| compound | space group | theory | result |
|---|---|---|---|
| Y2MgPt4Si3 | P-4m2 | r2SCAN | product of resistivity and electron mean free path along the least favourable axis 29.4 ×10⁻¹⁶ Ω m² |
| orthorhombic Nd2NiB10 | #55 | r2SCAN | EFG V_zz (Ni) -5.39 ×10²¹ V/m²; EFG asymmetry parameter η at the Ni site 0.86; magnitude of the Ni quadrupole coupling constant 21.1 MHz; highest NQR transition frequency for Ni 11.8 MHz |